Calculated properties

CrTi2B2 [P4/mbm, No. 127]; GGA-PBE; density 5.254 g/cm³; mean distance to the nearest neighbour 2.124 Å; lattice constant a 5.840 Å; lattice constant c 3.139 Å; mean distance from the Ti site to its 6 nearest neighbours 2.347 Å
NbTaCN [Cm, No. 8], Cm site ordering, fraction of unlike pairs = 62%; GGA-PBE; density 11.07 g/cm³; mean distance to the nearest neighbour 2.232 Å; lattice constant a 6.017 Å; lattice constant b 11.49 Å; lattice constant c 6.008 Å; β of the conventional cell 120.0 °
In2Ga2S2TeSe [P3]; PBE+D3(BJ); density 4.971 g/cm³; mean distance to the nearest neighbour 2.543 Å; lattice constant a 6.716 Å; lattice constant c 16.41 Å
Ta2YLaS8 [Cm, No. 8]; GGA-PBE; density 4.898 g/cm³; mean distance to the nearest neighbour 2.455 Å; lattice constant a 18.16 Å; lattice constant b 4.767 Å; lattice constant c 6.627 Å; β of the conventional cell 90.66 °
magnesium hafnate [Cmce, No. 64]; GGA-PBE; density 6.723 g/cm³; mean distance to the nearest neighbour 2.079 Å; lattice constant a 10.27 Å; lattice constant b 9.339 Å; lattice constant c 5.169 Å; mean distance from the Hf site to its 4 nearest neighbours 2.095 Å
AgYSe2 [P212121, No. 19]; r²SCAN; density 5.909 g/cm³; mean distance to the nearest neighbour 2.750 Å; lattice constant a 4.246 Å; lattice constant b 6.816 Å; lattice constant c 13.78 Å; mean distance from the Y site to its 6 nearest neighbours 2.873 Å [experiment: density = 5.79 g/cm³ (orthorhombic, AgErSe2 type, X-ray density)]
InB5N6 [P-6m2]; PBE+D3(BJ); density 3.105 g/cm³; mean distance to the nearest neighbour 1.628 Å; lattice constant a 2.820 Å; lattice constant c 19.65 Å; mean distance from the In site to its 3 nearest neighbours 1.628 Å
Sn2Ga2S5 [P-3m1]; rev-vdW-DF2; density 4.692 g/cm³; mean distance to the nearest neighbour 2.617 Å; lattice constant a 3.731 Å; lattice constant c 15.77 Å; mean distance from the Sn site to its 6 nearest neighbours 2.823 Å [experiment: Sn2Ga2S5 (orthorhombic, Pna21): density = 4.241 g/cm³ (X-ray density)]
vanadium(III) nitride [P63/mmc, No. 194]; GGA-PBE; density 6.194 g/cm³; mean distance to the nearest neighbour 2.070 Å; lattice constant a 2.754 Å; lattice constant c 5.302 Å; mean distance from the V site to its 6 nearest neighbours 2.070 Å [experiment: VN (cubic, Fm-3m): density = 6.11 g/cm³]
BaSrO2 [Imma], C2/m order; LDA; density 5.753 g/cm³; mean distance to the nearest neighbour 2.614 Å; lattice constant a 7.478 Å; lattice constant b 10.59 Å; lattice constant c 7.494 Å
ZrS2 [P21/c]; GGA-PBEsol; density 4.327 g/cm³; mean distance to the nearest neighbour 2.520 Å; lattice constant a 6.045 Å; lattice constant b 6.342 Å; lattice constant c 6.303 Å; β of the conventional cell 99.31 ° [experiment: ZrS2 (hexagonal, P-3m1): density = 3.87 g/cm³]
SnZrHf2Se8 [I-42m, No. 121]; r²SCAN; density 6.844 g/cm³; mean distance to the nearest neighbour 2.620 Å; lattice constant a 6.507 Å; lattice constant c 13.74 Å; mean distance from the Se site to its 2 nearest neighbours 2.661 Å
Heusler NaLi2Sb; LDA; density 3.584 g/cm³; mean distance to the nearest neighbour 2.879 Å; lattice constant a 6.649 Å; mean distance from the Sb site to its 8 nearest neighbours 2.879 Å
WNbTa2Se8 [P-1, No. 2]; GGA-PBEsol; density 8.475 g/cm³; mean distance to the nearest neighbour 2.527 Å; lattice constant a 5.723 Å; lattice constant b 6.728 Å; lattice constant c 7.286 Å; mean distance from the Se site to its 3 nearest neighbours 2.545 Å
Ti5HfN6 [P-6m2, No. 187]; r²SCAN; density 7.028 g/cm³; mean distance to the nearest neighbour 2.141 Å; lattice constant a 2.971 Å; lattice constant c 15.51 Å; mean distance from the Ti site to its 6 nearest neighbours 2.138 Å
Ga2Al3Sb4As [Imm2]; r²SCAN; density 4.662 g/cm³; mean distance to the nearest neighbour 2.613 Å; lattice constant a 4.293 Å; lattice constant b 4.295 Å; lattice constant c 30.23 Å; mean distance from the Sb site to its 4 nearest neighbours 2.651 Å